Calculated properties

An O atom (bonded to 1 In and 3 Zn; 2.74 Å from the defect) at an O vacancy (charge +2; the missing O was bonded to 2 In and 2 Zn; nearest metals Zn at 2.5 Å, Zn at 2.5 Å, In at 2.5 Å, In at 3.0 Å and Zn at 3.1 Å) in amorphous In-Ga-Zn oxide (In:Ga:Zn = 2:1:3) was studied in LAK on r2SCAN geometries (remark: such values missed their lab check; a learned potential made the glass), where its ¹⁷O QCC (C_Q) equals -2.85 MHz.
Within ωB97M(2)//PBE0-D3(BJ), the gas-phase reaction [AlMe2(OtBu)]2 → 2 AlMe2(OtBu) (remark: not checked against measurements) is found to have an enthalpy of dissociation at 298 K of 256.3 kJ/mol.
The ligand transfer F* + Si(CH3)4 → CH3* + SiF(CH3)3, which hands CH3 to a top Hf atom (originally bonded to 5 F and 3 O) on fluorinated m-HfO₂(1̄11) with 18.3 F/nm² (A = 1.31 nm² per surface cell) was studied in r2SCAN+rVV10 (remark: other bonds change too; the starting site has a lower form; the surface is metastable, as it has a lower form), where its Bader atomic charge of the reacting hafnium atom in the transition-state structure equals 2.71 e, its Bader atomic charge of the reacting fluorine atom in the transition-state structure equals -0.76 e, its Bader atomic charge of the reacting silicon atom in the transition-state structure equals 2.84 e and its Bader atomic charge of the reacting carbon atom in the transition-state structure equals -0.38 e.
the gas-phase reaction BiMe2Et → BiMe2 + Et was studied in CCSD(T)//PBE0-D3(BJ) (remark: not checked against measurements), where its bond dissociation energy at 298 K (as an enthalpy) equals 203.6 kJ/mol.
Within B3LYP-D4/C-PCM, the second intermediate in the aqueous cleavage of the Si-O bond of SiF3-OGe(OH)3 (a cluster model of SiGe's oxide) by HF2⁻ (3 further explicit waters, etchant at 1 mol/L, associative path; at this point: adduct) is found to have a Si–O distance to the leaving group of 1.878 Å.
Within PBEsol, the band of the rock of CH2 bonded to C and Si (the lower in wavenumber of 2 such; one mode per cell) at the reacting site after the step O-H* + Si(nPr)(OMe)3 → O-Si(nPr)(OMe)2* + MeOH on hydroxylated α-cristobalite SiO₂(101) (single silanols, 4.9 OH/nm²) (A_cell = 1.6 nm²) (remark: such values missed their lab check in r2SCAN+rVV10; the product may have lower forms) is found to have a harmonic wavenumber of 685 1/cm.
Within r2SCAN+rVV10, a free-standing (001) slab of polar orthorhombic (Pca21) Hf₀.₅Zr₀.₅O₂ with 8 cation layers (polar along c, Hf and Zr ordered in alternate layers, positive face carrying 1 extra OH⁻ and negative face 1 extra H⁺ per 26 Å²) (remark: not checked against measurements; rough, as the bare film leaves this phase) is found to have a reaction energy ΔE per +/− charge pair deposited on the surfaces of the adsorbate-free slab, with H₂O as reactant (negative if downhill) of -1.809 eV.
Ru(CH3NC(CH3)NCH2)(Me-amd) adsorbed on Al-terminated RuAl(100) (Me-amd: N,N'-dimethylacetamidinate) was studied in rev-vdW-DF2 (remark: this method missed its lab check), where its ΔE_form (ref. Ru(s), CH₄(g), NH₃(g), H₂(g)) equals 6.68 eV.
gaseous Ge(CF3)⁻ (triplet, anion of: (trifluoromethyl)germanium) was studied in ωB97X-D3(BJ), where its zero-point energy equals 0.338 eV, its harmonic frequency of the softest vibrational mode equals 206 1/cm and its highest harmonic vibrational frequency equals 1113 1/cm.
(001)-oriented polar orthorhombic Hf₀.₅Zr₀.₅O₂ (space group Pca2_1) between short-circuited (110)-oriented iridium electrodes (8 cation planes thick, ordered alloy, fcc Ir strained to fit the film, abrupt single-domain model, polarization counted from cubic fluorite, polarized from bottom to top, with one O moved from the film's outermost layer into the electrode at the top interface, one per 79 Å², neutral cell, planes counted from the interface that the polarization points away from) was studied in r2SCAN+rVV10 (remark: not checked against measurements; an electrode reconstructed; the defect is spread over several sites), where its local cation–anion polar displacement normal to the interface at cation plane 2 equals 0.30 Å, its local cation–anion polar displacement normal to the interface at cation plane 3 equals 0.31 Å, its local cation–anion polar displacement normal to the interface at cation plane 4 equals 0.31 Å, its local cation–anion polar displacement normal to the interface at cation plane 5 equals 0.31 Å, its local cation–anion polar displacement normal to the interface at cation plane 6 equals 0.32 Å and its local cation–anion polar displacement normal to the interface at cation plane 7 equals 0.33 Å.
a 6-atom Mo cluster on the bare α-MoO₃(010) surface (lowest-energy 2D structure, lying flat) was studied in r2SCAN+rVV10 (remark: the flat form isn't level), where its min. d(Mo–Mo), intracluster equals 2.28 Å, its nearest-neighbour distance to surface O equals 1.88 Å, its sum of the Bader charges of the cluster atoms equals 6.63 e, its net spin magnetization of the cluster by Hirshfeld partitioning equals 0.5 Bohr magnetons and its adhesion energy from a single-point free-cluster reference at the supported geometry (positive if bound) equals 18.40 eV.
F_O in amorphous In-Ga-Zn-O (In:Ga:Zn = 10:1:1) (q = +1, fluoride, d(F–In) = 2.19 Å, 2.30 Å, 2.35 Å) was studied in r²SCAN (remark: a learned potential made the glass), where its highest harmonic frequency from a partial Hessian of the defect atoms only equals 336 1/cm and its AIM charge q(F) of that atom equals -0.80 e.
An O atom (bonded to 4 Hf at 2.07 to 2.30 Å; 2.1 Å from the defect's centre; 5.2 Å into the monoclinic HfO2 from the interface) at interstitial H (charge -1; 4.5 Å into the monoclinic HfO2 from the interface) in a stack of monoclinic HfO2(001) on amorphous SiO2 was studied in r2SCAN ΔSCF on HSE06 geometries (remark: atoms' shifts narrowly missed their lab check; one small model of the interface), where its O 1s binding energy shift with respect to the same atom without the defect equals -0.55 eV.
Within r2SCAN+rVV10, the 180° DW on (112̄0) in wurtzite-type Ga₀.₆₈₃Sc₀.₃₁₇N (armchair inversion domain boundary, single random configuration of 240 sites) is found to have an a-axis lattice constant of the single-domain state of 3.292 Å and a c-axis lattice constant of the single-domain state of 5.196 Å.
the reaction C2H5* → C2H4* + H* on Al/Ir-terminated IrAl(110) was studied in RPBE//rev-vdW-DF2, where its activation energy (E_a) relative to the adsorbed reactant state equals 0.70 eV.
Within PBEsol on HSE06 geometries, a complex of carbon substituting for aluminum and an aluminum vacancy defect in alpha-alumina [R3̄c] (net charge +2, spin quantum number 2, approx. C1 local symmetry) (remark: the ground state is unsure) is found to have a total net spin on aluminum atoms of -0.03 electrons, a total net spin on carbon atoms of 0.00 electrons and a total net spin on oxygen atoms of 4.03 electrons.
Within rev-vdW-DF2, scission of surface-bound Mo(C₆H₆)(CO)₃ into surface-bound Mo(CO)₃ and C₆H₆ on Mo(110) predosed with O to 11.4 atoms/nm² (lateral cell area: 1.75 nm²) (remark: this method puts whole depositions too far uphill; the layer rearranges into a higher form than its reference, and a lower one may exist; the layer has a lower arrangement that the search missed) is found to have a ΔE_rxn (species adsorbed separately) of 0.35 eV.
an adlayer of SiH on Si-terminated NiSi2(111) (1.15 nm² cell) was studied in RPBE//rev-vdW-DF2 (remark: not checked against measurements; lies above a mixture of thinner and denser layers in rev-vdW-DF2), where its ΔE_f per adsorbate at 3.5 nm^-2 vs. SiH₄(g) and H₂(g), mean equals -0.16 eV.
Within LAK with a full core hole on r2SCAN geometries, an O atom (neighbours Ga at 1.86 Å (which has 4 O), Zn at 1.99 Å (4 O), Zn at 1.99 Å (4 O), In at 2.24 Å (6 O)) in amorphous In-Ga-Zn oxide (In:Ga:Zn = 5:1:6) (defect-free, quenched sample 3, 1 eV broadening, energy scale calibrated to ZnO's measured peak) (remark: not checked against measurements; a learned potential made the glass) is found to have an O K-edge absorption cross section at the 1st of 3 peaks of 0.92 Mb, an O K-edge absorption cross section at the 2nd of 3 peaks of 0.87 Mb and an O K-edge NEXAFS cross section at the 3rd of 3 maxima of 0.41 Mb.
Within r2SCAN+rVV10 with PBEsol's Born charges and ε∞, Ruddlesden-Popper Sr3Ti2O7 with 2 Al for Ti and 1 O vacancy in 2 formula units (lowest arrangement found, stress-free, space group Cmmm, the ideal Ruddlesden-Popper cell's axes a ≤ b, single domain at 0 K and fixed strain) (remark: this method missed its lab check) is found to have a ΔD/(ε_0 ΔE) along b between E = ±1 MV/cm of 23.8, a b-axis polarization induced by an electric field of 1 MV/cm of 2.02 μC/cm² and a dielectric energy density at an applied field of 1 MV/cm in the b direction of 1.01 J/cm³.
Within transition-state theory on optB88-vdW//r2SCAN+rVV10 (no better than guessing on published processes), the initial uptake of tetrakis(dimethylamido)hafnium after the inhibitor butylphosphonic acid (100 Pa; a layer with a one-molecule gap in each cell wherever it stays) on bare copper(111) versus amorphous SiO₂, OH coverage 4.1 nm⁻² (precursor supplied at 10 Pa) (remark: r2SCAN+rVV10 missed its lab check on sticking probabilities; first steps on ideal surfaces, not a film's selectivity; one patch of a glass that a learned potential made; the slab has a lower form; this approach missed its lab check on selectivity; uptake on Cu(111) may be too low; uptake on SiO2 may be too high) is found to have a log10 of the relative uptake rate on Cu(111) versus SiO₂ at 150 °C of -17.7, a log10 of the relative uptake rate on Cu(111) versus SiO₂ at 250 °C of -16.1 and a log10 of the relative uptake rate on Cu(111) versus SiO₂ at 350 °C of -15.0.
Within r2SCAN+rVV10, monoclinic (P21/c) HfO2 with Y on 6.25% of the cation sites and compensating vacancies on 1.56% of the O sites, with the dopants filling adjacent cation planes in turn, normal to the polar phase's c axis (stress-free, Hf30Y2O63 cell) is found to have an average Born effective charge of Y of 3.91 e, an average Born effective charge of Hf of 5.10 e and an average Born effective charge of O of -2.55 e.
Within optB88-vdW//rev-vdW-DF2, the reaction SiCl2N(C(CH3)(NCH3))(CH3)* → SiClN(C(CH3)(NCH3))(CH3)* + Cl* on Sc/Si-terminated ScSi(010) (axes c < a < b) (remark: the same calculation in rev-vdW-DF2 missed its lab check) is found to have an activation energy (E_a) relative to the adsorbed reactant state of 0.15 eV.
Within rev-vdW-DF2, atomic O adsorbed on Ru(0001) precovered with 5.9 C2H5 per nm² (1.02 nm² cell) (remark: this method missed its lab check on clean surfaces) is found to have an E_form using H₂O gas and H₂ gas as references of -0.48 eV and a coverage-induced change in adsorption energy from the clean surface (positive if weaker) of 0.15 eV.
A Zn atom (in C2H5Zn; bonded to C, and to 2 N of the surface) of the adsorbed product of the step N-H* + ZnEt2 → N-ZnEt* + C2H6 on Si₃N₄(0001) (β phase, NH₂: 6.0 nm⁻², NH: 6.0 nm⁻²) (0.67 nm⁻² coverage) was studied in r2SCAN ΔSCF on r2SCAN+rVV10 geometries (remark: its lab check passed, but had no case like this; its calibration, in a metal, may not carry over; the product may have lower forms), where its Zn 2p3/2 core-level binding energy (CLBE, from the surface's pre-adsorption vacuum level, aligned to one measured peak) equals 1025.36 eV.
An interstitial copper atom in cubic indium oxide (+1 charge state, 1 × 10²⁰ defects per cm³, at 300 K within the relaxation time approximation, excluding scattering by free carriers) was studied in r2SCAN + T-matrix and Boltzmann transport (remark: this method missed its lab check on dopants that give free carriers; the defect's scattering is probably a little low; rough, as an atom is too loosely held to be harmonic), where its cut-off frequency below which phonon modes account for 50% of the lattice heat conduction equals 2.0 THz and its phonon mean-free-path threshold below which 50% of heat conduction occurs equals 47 nm.
Within r2SCAN+rVV10, the etch step (*Si)2(*SiF)Si• + ClF3(g) → (*Si)2(*SiF)SiF + ClF2(g) (the dangling bond taking F from ClF3) on Si(100) 2×1 with both atoms of every dimer bearing one F (A = 1.18 nm² per surface cell) (remark: not checked against measurements; a structure isn't fully relaxed; other bonds change too) is found to have a ΔE_rxn (separated reactants → separated products) of -3.61 eV and a desorption energy of the gaseous reaction product of 2.15 eV.
Within r²SCAN, an In atom (bonded to 5 O; 3.55 Å from the defect) at interstitial H (charge -1; as H on metal; nearest metals In at 1.7 Å, Ga at 2.9 Å, In at 3.0 Å, In at 3.4 Å and In at 3.4 Å) in amorphous In-Ga-Zn oxide (In:Ga:Zn = 3:1:2) (remark: such values missed their lab check, which had only other elements; a learned potential made the glass; usually not the lowest form at this charge) is found to have a ¹¹⁵In NQCC (C_Q) of 128 MHz and an EFG asymmetry parameter η of 0.86.
Mg adatom on free-standing 1H-WSe₂ monolayer with a WSe_3 vacancy cut from the upper face, one W removed with three of its Se neighbours was studied in r2SCAN+rVV10 (remark: this method missed its lab check), where its binding energy at the global-minimum site with respect to the free atom, positive if bound equals 2.67 eV, its transition-state energy for penetration relative to the free atom equals -2.29 eV, its energy at the most stable site relative to bulk Mg equals -0.86 eV, its energy of the penetration transition state referenced to bulk Mg equals -0.48 eV, its lowest-energy-site energy with respect to an adatom on the pristine monolayer equals -2.41 eV and its energy relative to an adatom on the pristine sheet at the transition state for passing through equals -2.03 eV.
Within r²SCAN, an O atom (bonded to 1 In, 1 Ga and 1 Zn; 2.53 Å from the defect) at an O vacancy (charge 0; the missing O was bonded to 2 Ga and 1 Zn; nearest metals Zn at 1.4 Å, Ga at 1.7 Å, Ga at 2.8 Å, Ga at 3.6 Å and In at 3.7 Å) in low-density non-crystalline InGaZnO₄ (mass density 5.24 g/cm³) (remark: not checked against measurements; a learned potential made the glass; with the core hole its sign may differ) is found to have an initial-state oxygen 1s core-electron binding energy minus its mean value in the film without defects of 0.92 eV and an O 1s binding energy shift without final-state effects, relative to the same atom in the absence of the defect of 0.29 eV.
Al-doped polar orthorhombic HfO₂ (Pca2₁) with Al on 6.25% of cation sites and charge-compensating vacancies on 1.56% of O sites ((001)-oriented film at -1% biaxial strain, single Hf₃₀Al₂O₆₃ special quasirandom structure) was studied in PBEsol (remark: not checked against measurements), where its tr(ε^S)/3 (static, relative) equals 23.2, its ε_zz^S (static, z along the film normal) equals 26.3, its ε_∞ (mean) equals 5.04, its ε_a at fixed strain (static, long axis) equals 19.9, its static dielectric constant along b at fixed strain equals 23.5 and its static dielectric tensor component ε_33 at fixed strain, with 3 along the polar axis c equals 26.3.
O adatom on Si-terminated CoSi₂(111) (fluorite structure), one per surface cell (as-cut spacing of 0.77 Å from the top layer to the (Co) layer below, A = 147 Å² per surface cell) was studied in r²SCAN (remark: not checked against measurements), where its k∥-conserving fraction of electron reflection equals 0.67 and its interband reflection fraction for electrons equals 0.49.